First-principles data

compound	method	remark	activation barrier from the separately adsorbed reactants [eV]
step in which adsorbed CH₂CCHC and adsorbed O react to give adsorbed CHCCHC and adsorbed OH on Ir(111)	r2SCAN+rVV10//rev-vdW-DF2	the same calculation in rev-vdW-DF2 missed its lab check; a much lower path may exist	1.71